Computed values

With r2SCAN+rVV10, we obtain for I₂O₁₈S₅ (#15) a number of 3p electrons per sulfur atom in filled states of 1.3, a barycentre of the filled part of the S 3p band referenced to the valence band edge Ev of -6.29 eV, a number of 5p electrons per iodine atom in filled states of 3.3, a barycentre of the filled part of the I 5p band referenced to the valence band edge Ev of -2.86 eV, a number of 2p electrons per oxygen atom in filled states of 4.7 and a barycentre of the filled part of the O 2p band referenced to the valence band edge Ev of -3.10 eV.

With r²SCAN, we obtain for HfMg₂N₆Ta₃ (#12) an average Bader charge of Mg of 1.73 e, an average Bader charge of Hf of 2.23 e, an average Bader charge of Ta of 2.04 e and an average Bader charge of N of -1.97 e.

Calculations on AgAuCa₂ (#11) with r²SCAN yield a Vzz(Ag) of 5.65 ×10²¹ V/m² and an asymmetry parameter of the electric field gradient at Ag of 0.82.

With r²SCAN, we obtain for Ag₆Sr₂Zn (#164) an electronic density of states at the Fermi level N(EF) of 0.32 per eV per atom.

Calculations on SbTaV₂ (#131) with r²SCAN yield a V/N of 16 Å3/atom.

With r²SCAN, we obtain for Al₄BaGa₂ (#65) an average volume of barium atoms by Bader partitioning of 26.6 Å^3, an average volume of gallium atoms by Bader partitioning of 27.2 Å^3 and an average volume of aluminum atoms by Bader partitioning of 16.6 Å^3.

With r²SCAN, we obtain for Al₃Ca₂F₃O₁₂Sr₇ (#1) a V/N of 14 Å3/atom.

With r2SCAN+rVV10, we obtain for OsCl2F3 (P-1) a spacing between the uppermost valence band and the next one of like spin of 0.04 eV.

With r2SCAN+U, we obtain for SrCoNpO5 (C2/c) a number of 3d electrons per cobalt atom in filled states of 7.1, a barycentre of the filled part of the Co 3d band referenced to the valence band edge Ev of -2.78 eV, a number of 6d electrons per neptunium atom in filled states of 1.7, a barycentre of the filled part of the Np 6d band referenced to the valence band edge Ev of -4.03 eV, a number of 5f electrons per neptunium atom in filled states of 3.5 and a barycentre of the filled part of the Np 5f band referenced to the valence band edge Ev of -2.04 eV.

Calculations on C₅H₄O₂N₂ (#4) with r2SCAN+rVV10 yield a hole effective mass along the b axis of 1.4 m0, a hole eff. mass (16° from c) of 7.8 m0 and a hole effective mass at 16 degrees from the direction perpendicular to the bc plane of 31 m0.

Calculations on GaI₅Y₄ (#12) with r2SCAN+rVV10 yield a Vzz(Ga) of -1.10 ×10²¹ V/m², an asymmetry parameter of the electric field gradient at Ga of 0.64, a Ga quadrupolar coupling magnitude of 4.54 MHz and a highest Ga NQR frequency of 2.42 MHz.

Calculations on BeK₂O₁₀Si₄ (#14) with r²SCAN yield a me* at 10° from the (100) plane normal of 0.55 m0 and an effective electron mass m*e (⊥ to that direction) of 0.53 m0.

Calculations on Cu₄MgZn₃ (#123) with r²SCAN yield a Vzz(Mg) of -0.14 ×10²¹ V/m², an asymmetry parameter of the electric field gradient at Mg of 0.00, a Mg quadrupolar coupling magnitude of 0.671 MHz, a highest Mg NQR frequency of 0.201 MHz, a Vzz(Cu) of 0.59 ×10²¹ V/m² and an asymmetry parameter of the electric field gradient at Cu of 0.80.

With r2SCAN+rVV10, we obtain for Cu₂HgSe₂SnTe₂ (#5) a Vzz(Te) of 36.0 ×10²¹ V/m², an asymmetry parameter of the electric field gradient at Te of 0.71, a Vzz(Se) of 21.2 ×10²¹ V/m² and an asymmetry parameter of the electric field gradient at Se of 0.62.

Calculations on Au₂LaRh (#139) with r²SCAN yield a Fermi-level density of states g(EF) in the presence of SOC of 0.19 per eV per atom.

With r²SCAN, we obtain for PrTl (#221) a V/N of 30 Å3/atom.